First-principles data

Within r²SCAN, Rh3InSnS2 [No. 166] is found to have a Pugh's ratio B/G of 1.97, a longitudinal sound velocity vL of 4.95 km s⁻¹, a sound velocity vT (shear mode) of 2.72 km s⁻¹, a mean sound speed of 3.03 km s⁻¹, a T_Debye of 346 K and a minimal lattice thermal conductivity (k_min) of 0.85 W/(m K).
SrSnSe2F [No. 129] was studied in r²SCAN (remark: metallic, and in good metals electrons carry most of the heat), where its Pugh's ratio B/G equals 1.94, its longitudinal sound velocity vL equals 3.57 km s⁻¹, its sound velocity vT (shear mode) equals 1.97 km s⁻¹, its mean sound speed equals 2.20 km s⁻¹, its T_Debye equals 226 K and its minimal lattice thermal conductivity (k_min) equals 0.50 W/(m K).
Within r²SCAN, SrPtP2O7 [No. 74] is found to have a Pugh's ratio B/G of 2.20, a longitudinal sound velocity vL of 4.80 km s⁻¹, a sound velocity vT (shear mode) of 2.55 km s⁻¹, a mean sound speed of 2.85 km s⁻¹, a T_Debye of 355 K and a minimal lattice thermal conductivity (k_min) of 0.96 W/(m K).
Within r²SCAN, TaRhIrCu [No. 216] (remark: metallic, and in good metals electrons carry most of the heat) is found to have a Pugh's ratio B/G of 3.86, a longitudinal sound velocity vL of 4.79 km s⁻¹, a sound velocity vT (shear mode) of 2.10 km s⁻¹, a mean sound speed of 2.37 km s⁻¹, a T_Debye of 290 K and a minimal lattice thermal conductivity (k_min) of 0.85 W/(m K).
BiMoO4F [No. 12] was studied in r²SCAN, where its Pugh's ratio B/G equals 3.69, its longitudinal sound velocity vL equals 3.45 km s⁻¹, its sound velocity vT (shear mode) equals 1.54 km s⁻¹, its mean sound speed equals 1.74 km s⁻¹, its T_Debye equals 198 K and its minimal lattice thermal conductivity (k_min) equals 0.54 W/(m K).
Within r²SCAN, Nb4Mo3Cr [No. 123] (remark: metallic, and in good metals electrons carry most of the heat) is found to have a Pugh's ratio B/G of 2.84, a longitudinal sound velocity vL of 5.68 km s⁻¹, a sound velocity vT (shear mode) of 2.78 km s⁻¹, a mean sound speed of 3.12 km s⁻¹, a T_Debye of 367 K and a minimal lattice thermal conductivity (k_min) of 0.97 W/(m K).
La3NbO7 [No. 63] was studied in r²SCAN, where its Pugh's ratio B/G equals 1.84, its longitudinal sound velocity vL equals 5.96 km s⁻¹, its sound velocity vT (shear mode) equals 3.35 km s⁻¹, its mean sound speed equals 3.72 km s⁻¹, its T_Debye equals 450 K and its minimal lattice thermal conductivity (k_min) equals 1.2 W/(m K).
Within r²SCAN, Ti4SiC2 [No. 63] (remark: metallic, and in good metals electrons carry most of the heat) is found to have a Pugh's ratio B/G of 1.54, a longitudinal sound velocity vL of 8.81 km s⁻¹, a sound velocity vT (shear mode) of 5.20 km s⁻¹, a mean sound speed of 5.76 km s⁻¹, a T_Debye of 735 K and a minimal lattice thermal conductivity (k_min) of 2.0 W/(m K).
V4WRu3 [No. 47] was studied in r²SCAN (remark: metallic, and in good metals electrons carry most of the heat), where its Pugh's ratio B/G equals 2.35, its longitudinal sound velocity vL equals 6.24 km s⁻¹, its sound velocity vT (shear mode) equals 3.25 km s⁻¹, its mean sound speed equals 3.64 km s⁻¹, its T_Debye equals 454 K and its minimal lattice thermal conductivity (k_min) equals 1.2 W/(m K).
Within r²SCAN, Tl2MnInO6 [No. 1] is found to have a Pugh's ratio B/G of 2.55, a longitudinal sound velocity vL of 4.87 km s⁻¹, a sound velocity vT (shear mode) of 2.47 km s⁻¹, a mean sound speed of 2.77 km s⁻¹, a T_Debye of 354 K and a minimal lattice thermal conductivity (k_min) of 1.0 W/(m K).
Within r2SCAN+rVV10, C12H10Br3N2Sb [No. 2] is found to have a Pugh's ratio B/G of 2.41, a longitudinal sound velocity vL of 3.29 km s⁻¹, a sound velocity vT (shear mode) of 1.70 km s⁻¹, a mean sound speed of 1.91 km s⁻¹, a T_Debye of 243 K and a minimal lattice thermal conductivity (k_min) of 0.68 W/(m K).
Sr2(SeO4)F2 [No. 15] was studied in r²SCAN, where its Pugh's ratio B/G equals 3.19, its longitudinal sound velocity vL equals 4.65 km s⁻¹, its sound velocity vT (shear mode) equals 2.19 km s⁻¹, its mean sound speed equals 2.46 km s⁻¹, its T_Debye equals 301 K and its minimal lattice thermal conductivity (k_min) equals 0.84 W/(m K).
CaPd7Ge2 [No. 139] was studied in r²SCAN (remark: metallic, and in good metals electrons carry most of the heat), where its Pugh's ratio B/G equals 3.32, its longitudinal sound velocity vL equals 4.48 km s⁻¹, its sound velocity vT (shear mode) equals 2.08 km s⁻¹, its mean sound speed equals 2.34 km s⁻¹, its T_Debye equals 273 K and its minimal lattice thermal conductivity (k_min) equals 0.74 W/(m K).
La6Bi2Sb3Te [No. 12] was studied in r2SCAN+rVV10 (remark: metallic, and in good metals electrons carry most of the heat), where its Pugh's ratio B/G equals 1.75, its longitudinal sound velocity vL equals 3.82 km s⁻¹, its sound velocity vT (shear mode) equals 2.18 km s⁻¹, its mean sound speed equals 2.42 km s⁻¹, its T_Debye equals 220 K and its minimal lattice thermal conductivity (k_min) equals 0.42 W/(m K).
Zn2Fe(PO4)2 [No. 2] was studied in r2SCAN+U, where its Pugh's ratio B/G equals 4.08, its longitudinal sound velocity vL equals 6.34 km s⁻¹, its sound velocity vT (shear mode) equals 2.73 km s⁻¹, its mean sound speed equals 3.08 km s⁻¹, its T_Debye equals 399 K and its minimal lattice thermal conductivity (k_min) equals 1.2 W/(m K).
NbMnCoPt [No. 47] was studied in r²SCAN (remark: metallic, and in good metals electrons carry most of the heat), where its Pugh's ratio B/G equals 2.03, its longitudinal sound velocity vL equals 5.15 km s⁻¹, its sound velocity vT (shear mode) equals 2.81 km s⁻¹, its mean sound speed equals 3.13 km s⁻¹, its T_Debye equals 387 K and its minimal lattice thermal conductivity (k_min) equals 1.0 W/(m K).
La2ScAlS6 [No. 14] was studied in r²SCAN, where its Pugh's ratio B/G equals 2.14, its longitudinal sound velocity vL equals 5.71 km s⁻¹, its sound velocity vT (shear mode) equals 3.07 km s⁻¹, its mean sound speed equals 3.42 km s⁻¹, its T_Debye equals 365 K and its minimal lattice thermal conductivity (k_min) equals 0.85 W/(m K).
YMg2Al5 [No. 139] was studied in r²SCAN (remark: metallic, and in good metals electrons carry most of the heat), where its Pugh's ratio B/G equals 1.55, its longitudinal sound velocity vL equals 6.58 km s⁻¹, its sound velocity vT (shear mode) equals 3.87 km s⁻¹, its mean sound speed equals 4.29 km s⁻¹, its T_Debye equals 478 K and its minimal lattice thermal conductivity (k_min) equals 1.1 W/(m K).
YFe2Si2B [P4/mmm] was studied in r²SCAN (remark: metallic, and in good metals electrons carry most of the heat), where its Pugh's ratio B/G equals 1.78, its longitudinal sound velocity vL equals 6.84 km s⁻¹, its sound velocity vT (shear mode) equals 3.87 km s⁻¹, its mean sound speed equals 4.31 km s⁻¹, its T_Debye equals 539 K and its minimal lattice thermal conductivity (k_min) equals 1.4 W/(m K).
Within r²SCAN, Ti2Ir3Zn2 [C2/m] (remark: metallic, and in good metals electrons carry most of the heat) is found to have a Pugh's ratio B/G of 2.32, a longitudinal sound velocity vL of 4.45 km s⁻¹, a sound velocity vT (shear mode) of 2.33 km s⁻¹, a mean sound speed of 2.61 km s⁻¹, a T_Debye of 316 K and a minimal lattice thermal conductivity (k_min) of 0.84 W/(m K).
Within r²SCAN, Ho8Rh5C12 [No. 12] (remark: metallic, and in good metals electrons carry most of the heat) is found to have a Pugh's ratio B/G of 1.90, a longitudinal sound velocity vL of 4.79 km s⁻¹, a sound velocity vT (shear mode) of 2.66 km s⁻¹, a mean sound speed of 2.97 km s⁻¹, a T_Debye of 364 K and a minimal lattice thermal conductivity (k_min) of 0.96 W/(m K).
Mg2ZrZn [No. 99] was studied in r²SCAN (remark: metallic, and in good metals electrons carry most of the heat), where its Pugh's ratio B/G equals 1.50, its longitudinal sound velocity vL equals 5.22 km s⁻¹, its sound velocity vT (shear mode) equals 3.11 km s⁻¹, its mean sound speed equals 3.44 km s⁻¹, its T_Debye equals 377 K and its minimal lattice thermal conductivity (k_min) equals 0.86 W/(m K).
Within r2SCAN+rVV10, La2YAs3 [I4/mmm] (remark: metallic, and in good metals electrons carry most of the heat) is found to have a Pugh's ratio B/G of 1.56, a longitudinal sound velocity vL of 4.85 km s⁻¹, a sound velocity vT (shear mode) of 2.85 km s⁻¹, a mean sound speed of 3.16 km s⁻¹, a T_Debye of 311 K and a minimal lattice thermal conductivity (k_min) of 0.64 W/(m K).
Within r²SCAN, RuBiAs [No. 14] (remark: metallic, and in good metals electrons carry most of the heat) is found to have a Pugh's ratio B/G of 2.62, a longitudinal sound velocity vL of 4.08 km s⁻¹, a sound velocity vT (shear mode) of 2.05 km s⁻¹, a mean sound speed of 2.30 km s⁻¹, a T_Debye of 247 K and a minimal lattice thermal conductivity (k_min) of 0.59 W/(m K).